Computed values

MS-B86bl predicts that CrGeAl2 (space group I4/mmm) (+1.8% shear strain between [100] and [001]) has an electronic DOS in a window of about ±0.4 eV centered on the Fermi energy of 0.454 states/eV per atom and a maximum local spin moment of 2.516 Bohr magnetons.

TPSS gives Y2CoNi4Si3 (space group P-4m2, no. 115) (uniaxially strained by +1% along [100]) a net magnetization of 0.2 Bohr magnetons per atom.